Computed values

compound, symmetry, method, result
Na2NiCl2F2, C2/m, HSE06, calculated minimum direct band gap 5.12 eV
CaCuBi₂, No. 129, r2SCAN+rVV10, density of states at the Fermi level 0.39 per eV per atom